Calculated properties

| crystal | space group | system | theory | remark | result |
|---|---|---|---|---|---|
| β-gallium sesquioxide | No. 12 | S-Ga pair (S_O–Gaᵢ), charge +3, on the Ga site with 4 O at 1.84 to 1.87 Å and the O site with 3 Ga at 1.84 to 1.94 Å, atom: Ga with 4 O at 1.75 to 1.90 Å and 1 Ga at 2.60 Å, part of the defect | PBEsol ΔSCF on r2SCAN geometries | such values missed their lab check, which had only other elements | ΔE_B(Ga 2p) relative to the perfect-crystal Ga site average 1.65 eV |
| the gas-phase oxidative addition Rh(MeCp) + CH4 → RhH(MeCp)(CH3) | - | - | r2SCAN-D4 on a saddle from the learned potential OrbMol-v2 | not checked against measurements; DFT didn't confirm this saddle | triplet TS1 electronic energy versus separated reactants, 2-step path 245.4 kJ/mol |
| In-Ga-Zn oxide (amorphous, 3:1:2 metal atomic ratio) | - | O atom (bonded to 3 In and 1 Zn; 3.41 Å from the defect) at an O vacancy (charge +2; the missing O was bonded to 1 In, 1 Ga and 1 Zn; nearest metals Zn at 1.8 Å, Ga at 2.0 Å, In at 2.6 Å, In at 3.3 Å and In at 3.4 Å) | r2SCAN | not checked against measurements; a learned potential made the glass; the structure isn't a minimum in HSE06; without the cell's charged background, about 0.2 eV higher per unit of positive charge; with the core hole its sign may differ | O 1s binding energy shift without final-state effects, relative to the O average in the defect-free film -0.20 eV; O 1s binding energy shift in the initial-state approximation, relative to the same atom without the defect 0.00 eV |
| bare Ir(111) | - | surface Ir atom (bonded to 9 Ir, and to I of the adsorbate; level with the adsorbate-free surface's top heavy atom; one of 5 alike) beside intact adsorbed TiI4, coverage 0.98 per nm² | r2SCAN+rVV10 | partly dissociated, with a bond stretched by over 18%; at best metastable, as a reacted form is lower | minimum Ir–Ir bond length 2.68 Å; longest Ir–Ir bond length 2.75 Å; length of the Ir-I bond to the adsorbed species 2.72 Å |
| In-Ga-Zn oxide (amorphous, 3:1:1 metal atomic ratio) | - | O atom (bonded to 3 In; 3.78 Å from the defect) at an O vacancy (charge 0; the missing O was bonded to 2 In and 2 Zn; nearest metals Zn at 1.4 Å, Zn at 1.5 Å, In at 2.4 Å, In at 2.6 Å and Zn at 3.6 Å) | r2SCAN | such values missed their lab check; a learned potential made the glass | electric quadrupole coupling constant C_Q of the O-17 nucleus 6.19 MHz; quadrupole asymmetry parameter η 0.18 |
| the gas-phase dissociation Hf(NH2)(NMe2)3⁺ → Hf(NH2)(NMe2)2 + NMe2⁺ (rearranged) | - | - | ωB97M-V//ωB97X-D3(BJ) | not checked against measurements | fragmentation energy at 0 K 2.86 eV |
| In-Ga-Zn oxide (amorphous, 2:1:2 metal atomic ratio) | - | O atom (bonded to 1 In and 3 Zn; 3.33 Å from the defect) at an O vacancy (charge +2; the missing O was bonded to 2 In and 1 Ga; nearest metals Ga at 2.0 Å, In at 2.4 Å, In at 2.4 Å, Zn at 3.1 Å and Ga at 3.3 Å) | HSE06 on r2SCAN geometries | such values missed their lab check; a learned potential made the glass | electric quadrupole coupling constant C_Q of the O-17 nucleus -2.39 MHz |
| elemental silicon | - | Au-Se pair (AuSi–SeSi), charge +2, spin 1/2, about Cs symmetry, nucleus: Se with 3 Si at 2.43 Å and 1 Au at 2.71 Å, part of the defect, 4.18 Å from the atom with the most spin | r2SCAN on HSE06 geometries | - | spin density integrated over the atom's Voronoi cell 0.008 electrons |
| MgO(100) at zero adsorbate coverage | - | ligand transfer O* + BF3 → O-BF2* + F*, which hands F to a top Mg atom (originally bonded to 5 O), 1.41 nm² cell | rev-vdW-DF2//r2SCAN+rVV10 | not checked against measurements | adsorption energy of the reactant in the initial state, negative when bound -1.95 eV; ΔE_rxn (separated reactants → product) 0.06 eV |
| amorphous gallium-zinc oxide (1:2 Ga:Zn) | - | Ga atom (bonded to 4 O; 3.17 Å from the defect) at interstitial H (charge -1; as H on metal; nearest metals Zn at 1.6 Å, Zn at 1.8 Å, Ga at 3.2 Å, Ga at 3.4 Å and Zn at 3.5 Å) | r2SCAN | not checked against measurements; a learned potential made the glass; usually not the lowest form at this charge; includes a lasting rearrangement of the glass; without the cell's charged background, about 0.2 eV higher per unit of positive charge; with the core hole its sign may differ | Ga 1s binding energy shift without final-state effects, relative to the Ga average in the defect-free film 0.10 eV; Ga 1s binding energy shift in the initial-state approximation, relative to the same atom without the defect -0.21 eV |
| rock salt AlN with As on 2.08% of the anion sites | - | stress-free, Al48N47As cell | r2SCAN+rVV10 | - | effective coordination number of Al 5.9; average first-shell bond length of Al 2.028 Å; effective coordination number of N 5.9; average first-shell bond length of N 2.026 Å; effective coordination number of As 6.0; average first-shell bond length of As 2.229 Å |
| perovskite-type KTaO₃ | - | (111) film at -2% biaxial strain, space group R-3m | r2SCAN+rVV10 | not checked against measurements | O contribution to the valence band maximum 1; fraction of Ta character at the bottom of the conduction band 0.93 |
| (CH₃)₂NNH₂* → CH₃N(CH₂)NH₂* + H* on Ru(0001) with 3.1 Me-amd per nm² | - | 1.59 nm² cell, Me-amd: N,N'-dimethylacetamidinate | harmonic transition-state theory on RPBE//rev-vdW-DF2 | any barrier to entering the layer is left out; may be too fast, as any rise to the separated fragments isn't counted | log10 of the unblocked reaction probability per gas-surface encounter at 300 °C (no blocking by the layer) -25.7 |
| ordered inverse spinel dizinc stannate | No. 91 | Gd-for-Sn substitution (GdSn), with the pure elements as reservoirs | rev-vdW-DF2 with HSE06 band edges | the guest's 4f shell is frozen; not checked against measurements | formation energy for E_F in the middle of the band gap -1.98 eV; thermodynamically stable charge state at E_F = E_VBM + E_g/2 -1 e |
| α-cristobalite SiO₂(101) with single silanols (one OH per surface Si) at 4.9 per nm² | - | reaction O-H* + SbI3 → O-SbI2* + HI (first ligand exchange), 1.63 nm² cell | HSE06-D3(BJ)//r2SCAN+rVV10 | r2SCAN+rVV10 missed its lab check on barriers; a higher saddle may lie on the way | activation energy from the adsorbed state 1.00 eV; energy of the transition state above the separated reactants -0.03 eV; E_b,rev referenced to the adsorbed products 0.15 eV; max(E_j − E_i) over all states i and later states j of the reaction path, including the desorbed state 1.34 eV |
| RuSi | Pm-3m | Pt migration by the vacancy mechanism, on Ru's site, paired with a vacancy of Ru | optB86b-vdW on r2SCAN geometries | not checked against measurements; may not be converged with the cell's size | E_b(solute–vacancy), with E_b > 0 for attraction 0.36 eV |
| monoclinic InAl₇N₈ | No. 8 | Re-for-In substitution (ReIn), an ordered alloy | r2SCAN with HSE06 band edges | spin-orbit coupling matters here, and is left out; less sure for a partly filled d or f shell; an unsure finite-size correction; the host's gap may be too narrow | ε(+3/+2) − E_v 0.69 eV; E_c − ε(+3/+2) 3.84 eV |
| a-HfSiO₄ | - | reaction Hf-O + CH3OH → Hf-OCH3 + H-O of one molecule with one Hf-O bond, at one 2.11 Å bond picked as typical, with the attacked Hf bonded to 6 O, and the leaving O to 1 Si and 2 Hf at angles of 92° and 135° to the bond | PBE0-D3(BJ) on r2SCAN+rVV10 geometries | not checked against measurements; a learned potential made the glass; the search is unsure in glasses with a metal | energy of the molecular precursor state relative to the gas-phase molecule plus the empty glass 0.37 eV |
| 4H-carborundum | - | Ti-N pair (Ti_Si–Nᵢ), in its lowest form at each charge | r2SCAN | not checked against measurements | lowest principal value of the defect elastic dipole, q = -1, Fermi energy at the valence-band maximum (expansion positive) 11.4 eV; middle of the three eigenvalues of the elastic dipole P, charge state q = -1, Fermi level pinned at the VBM, P > 0 for expansion 18.4 eV; maximum eigenvalue of the elastic dipole tensor P_ij for q = -1 and E_F = E_VBM (positive = expansive) 41.7 eV |
| a-InGaZnO₄ | - | reaction In-O + NH3 → In-NH2 + H-O of one molecule with one In-O bond, at one 2.09 Å bond picked for a low transition state, with the attacked In bonded to 5 O, and the leaving O to 1 Zn and 2 In at angles of 93° and 132° to the bond | rev-vdW-DF2 on r2SCAN+rVV10 geometries | barely checked against measurements; a learned potential made the glass; other bonds change too; probably about 0.2 eV too low, to judge by coupled cluster on molecules; the search is unsure in glasses with a metal; includes a lasting rearrangement of the glass; a higher saddle may lie on the way | reaction barrier measured from the free molecule and the empty glass 0.99 eV |
| amorphous Ga-Zn oxide (Ga:Zn = 2:1) | - | Ga atom (bonded to 4 O; 3.89 Å from the defect) at interstitial H (charge -1; as a hydroxyl; nearest metals Ga at 2.3 Å, Zn at 2.4 Å, Ga at 2.5 Å, Ga at 2.5 Å and Zn at 2.7 Å) | LAK on r2SCAN geometries | such values missed their lab check; a learned potential made the glass; metals trap two of the electrons; includes a lasting rearrangement of the glass | ⁷¹Ga quadrupolar coupling constant C_Q -20.6 MHz |
| hydroxylated monoclinic HfO₂(001) surface (7.6 bridging OH/nm²) | - | F atom (in C5HF6O2; bonded to C; one of 6 alike) of reacted hexafluoroacetylacetone (enol) (split into C5HF6O2 (on Hf) and H (on O)), coverage 0.95 per nm² | r2SCAN ΔSCF on r2SCAN+rVV10 geometries | not checked against measurements; other products may be lower | ΔE_B(F 1s) vs. F bonded to C in gas-phase Hhfac, mean of 6 alike atoms -1.27 eV; initial-state part of the F 1s shift (relative to F bonded to C in gaseous Hhfac, a mean over 6 such atoms) -0.52 eV; final-state (screening) part of the F 1s shift (relative to F bonded to C in gaseous Hhfac, a mean over 6 such atoms) -0.75 eV |
| gaseous RuO(OH) | - | name: hydroxooxoruthenium | binary-encounter-Bethe (BEB) theory on G0W0 levels//ωB97X-D3(BJ) | not checked against measurements; a ground state's spin is unsure | maximum total electron-impact ionization cross section 9.63 Å²; E(σ_max) for electron-impact ionization 84 eV |
| slab model of the monoclinic Hf₀.₅Zr₀.₅O₂ (001) surface (P21/c, free-standing, 6 cation layers) | - | Hf and Zr in alternate planes, 2×1 cell, bare, doped with 2 Dy for Hf and 1 O vacancy per 53 Å² cell, dopants in the second cation layer at the face with the lower vacuum level before doping | PBEsol on r2SCAN+rVV10 geometries | the same calculation in r2SCAN+rVV10 missed its lab check | E_seg of Dy from mid-film, negative = favorable -0.146 eV per Dy |